First-principles data

| formula | system | method | remark | NQCC C_Q for ¹⁷O [MHz] |
|---|---|---|---|---|
| a-In–Ga–Zn–O with cation ratio In:Ga:Zn = 3:2:1 | O atom (bonded to 3 In and 1 Zn at 2.04 to 2.26 Å), non-defective cell, melt-quench realization 6 | r2SCAN with semicore states | such values missed their lab check; a learned potential made the glass; the sign means little, as η is near 1 | 1.91 |